Computed values

Crystal	Symmetry	Case	Functional	Remark	Result
Fe2AlGe	Fm-3m	Zn substituting for Fe, 1 in 16	DFT (PBEsol)	-	substitutional energy 1.4 eV
Hf2ScCaN4	Imma, orthorhombic	-	PET-MAD-S 1.6 (machine-learned potential)	-	modulus of rigidity (Hill average) 159.3 GPa; polycrystalline Young's modulus (Hill) 377.8 GPa; Poisson's ratio (Hill) 0.185; v_L (polycrystal) 6.963 km s⁻¹; transverse sound velocity v_t of the polycrystalline aggregate 4.327 km s⁻¹; Debye temperature (elastic) 617.8 K
Al5CuTa2	P4/mmm, tetragonal	-	r2SCAN meta-GGA	-	electronic DOS in a window of about ±0.4 eV centered on the Fermi energy 0.497 states/eV per atom
Co3Mo	I4/mmm, tetragonal	-	MS0	-	electronic DOS in a window of about ±0.4 eV centered on the Fermi energy 0.633 states/eV per atom; spin polarisation in the vicinity of the Fermi level -7.10 %; maximum site-projected spin moment 1.588 Bohr magnetons
CoRh2LaB	P2/m, monoclinic	Zn_Co center, 1 in 6	optPBE-vdW	-	electronic DOS in a window of about ±0.4 eV centered on the Fermi energy 0.531 states/eV per atom; spin polarisation in the vicinity of the Fermi level -28.15 %; total magnetization of the cell 1.664 Bohr magnetons; maximum site-projected spin moment 0.454 Bohr magnetons
Ba8Sr6Ir	R-3	neutral C interstitial, 30-atom cell	HSE06 hybrid DFT	-	electronic DOS in a window of about ±0.4 eV centered on the Fermi energy 0.944 states/eV per atom
ordered Sc2AgIn0.5Al0.5	R-3m, rhombohedral	V_Sc^{0} center (next to 4 Ag, 1 Al, 3 In and 6 Sc), 32-atom cell, from the pure elements	HSE06 hybrid DFT	doubtful: it includes the strain energy of another functional's geometry	E_f 2.0 eV
FeCrTl2F6	I4/mmm, tetragonal	-	DFT (PBEsol)	-	maximum site-projected spin moment 3.276 Bohr magnetons
Ta2Zr4C5	C2/m, monoclinic	-	DFT (PBEsol)	-	B_0 226 GPa
HfTiV2N4	R3m	-	r2SCAN meta-GGA	-	lattice parameter a 3.024 Å; unit-cell parameter c 29.11 Å; crystal density 8.304 g/cc; average nearest-neighbor distance ⟨d_NN⟩ 2.106 Å; shortest interatomic distance 2.072 Å
Pd2CuAl3	P-3m1	(11-20) surface, 6.4 Å film	DFT-LDA	-	electronic DOS in a window of about ±0.2 eV centered on the Fermi energy 0.392 states/eV per atom
GaZn2Ir2	P4/mbm, tetragonal	Sn_Zn center, 1 in 12	HSE06 hybrid DFT	-	substitutional energy 0.4 eV
ZnSr2O3	C2/c, monoclinic	(001) facet, 17.7 Å film	DFT-LDA	-	ionization potential (IP) 4.8 eV
CdYCsBr6	P312, trigonal	(11-20) facet, 3.6 Å film	r2SCAN meta-GGA	-	E_surf 0.2 J m-2
TaHf4N4	I4/m, tetragonal	-	MACE-MPA-0 (machine-learned potential)	-	lowest zone-centre optic mode frequency (negative when imaginary) 37.33 cm^-1
AlLa	Cmcm, orthorhombic	-	HSE06 hybrid DFT	-	Debye temperature (elastic) 295.2 K